First-principles data

Q: What does hybrid DFT (HSE06) give for B11 TiAu?
A: The density of states within about 0.4 eV of the Fermi energy is 0.385 states/eV per atom.

Task: estimate the DFT (r2SCAN) result for ordered AgAl₀.₅In₀.₅Se₂ in Pm ((1,1) superlattice).
Answer: density of states within about 0.4 eV of the Fermi energy 0.052 states/eV per atom

Q: What does DFT (r2SCAN) give for ordered RuCoCuAl₀.₅Ga₀.₅ in P4mm ((1,1) superlattice)?
A: The density of states within about 0.4 eV of the Fermi energy is 0.786 states/eV per atom, the spin polarisation in the vicinity of the Fermi level is -58.56 % and the largest local magnetic moment (spin contribution) is 1.442 μB.

Task: estimate the DFT (r2SCAN) result for Y₂Co₃RuSi₂Ge₂ in Pmm2 ((1,1) superlattice).
Answer: density of states within about 0.4 eV of the Fermi energy 0.512 states/eV per atom and spin polarisation in the vicinity of the Fermi level 13.16 %

Task: estimate the DFT (r2SCAN) result for Pd₂AlCu in Pmma ((4,4) superlattice).
Answer: density of states within about 0.4 eV of the Fermi energy 0.340 states/eV per atom

Task: estimate the SCAN result for CaNiSnGe₂ in I4mm.
Answer: density of states within about 0.4 eV of the Fermi energy 0.338 states/eV per atom

Task: estimate the DFT (PBEsol) result for CdNiSn2N4 in P2221 (2 + 2 superlattice).
Answer: density of states within about 0.4 eV of the Fermi energy 0.385 states/eV per atom, spin polarisation in the vicinity of the Fermi level -31.24 % and largest local magnetic moment (spin contribution) 1.285 μB

Task: estimate the DFT (r2SCAN) result for α-tantalum.
Answer: density of states within about 0.4 eV of the Fermi energy 1.291 states/eV per atom

Task: estimate the DFT (PBEsol) result for LaYMnRh₂ in Pmmm ((1,1) superlattice).
Answer: density of states within about 0.4 eV of the Fermi energy 0.850 states/eV per atom, spin polarisation in the vicinity of the Fermi level -25.67 % and largest local magnetic moment (spin contribution) 3.430 μB

Q: What does vdW-DF3-opt2 give for V₂Co₃Rh₃ in R3̄m ((1,1) superlattice)?
A: The density of states within about 0.4 eV of the Fermi energy is 0.917 states/eV per atom.

Task: estimate the DFT (r2SCAN) result for ordered GeAs₀.₅P₀.₅ in Aem2 ((4,4) superlattice).
Answer: density of states within about 0.4 eV of the Fermi energy 0.236 states/eV per atom

Task: estimate the DFT (r2SCAN) result for TmCd₃ in Pm3̄m.
Answer: density of states within about 0.4 eV of the Fermi energy 1.529 states/eV per atom, spin polarisation in the vicinity of the Fermi level -60.70 % and largest local magnetic moment (spin contribution) 1.397 μB

Task: estimate the mBEEF result for ScBi in P63/mmc.
Answer: density of states within about 0.4 eV of the Fermi energy 0.241 states/eV per atom

Q: What does MVS give for Ti₂MoCo in P4/mmm?
A: The density of states within about 0.4 eV of the Fermi energy is 0.795 states/eV per atom, the spin polarisation in the vicinity of the Fermi level is 1.77 % and the largest local magnetic moment (spin contribution) is 1.091 μB.

Task: estimate the WC result for ordered Y₃Zn₀.₅Cd₀.₅N in P4/mmm ((1,1) superlattice).
Answer: density of states within about 0.4 eV of the Fermi energy 0.932 states/eV per atom

Task: estimate the DFT (PBEsol) result for PtAuAg₂ in R3̄m ((2,2) superlattice).
Answer: density of states within about 0.4 eV of the Fermi energy 0.342 states/eV per atom